DFT results

Calculations on [WO(C2H2O3)(OH)2(H2O)](aq) (octahedral, singlet, ligand bound by 1 alcohol O and 1 carboxyl O; ligand, in any protonation state: glycolate) with B3LYP-D4/C-PCM with 12 explicit outer waters yield a mean bond length from W to the ligand's alcohol O of 1.946 Å, a mean W–O_carboxyl distance of 2.083 angstrom, an average W–O(oxo) bond length of 1.739 angstrom, an average W–OH bond length of 1.864 angstrom, a mean W–O(water) bond distance of 2.291 angstrom and a hydrogen-bond number N_HB (donor: solute, acceptor: outer waters) of 4.